DFT results

When tetragonal Cd5OS4 (I-4) is calculated with r2SCAN+rVV10, the average volume per atom is 22.9 Å³/atom.